low-density a-InGaZnO<sub>4</sub> (ρ = 5.53 g/cm³), O atom (bonded to 1 In, 1 Ga and 1 Zn; 3.57 Å from the defect) at an O vacancy holding two H (charge 0; as two H on metals; the missing O was bonded to 2 In and 2 Zn; nearest metals In at 2.0 Å, Zn at 2.2 Å, In at 2.3 Å, Zn at 2.5 Å and Zn at 3.5 Å) | LAK on r2SCAN geometries (remark: such values missed their lab check; a learned potential made the glass) | NQCC C_Q for ¹⁷O: 3.75 MHz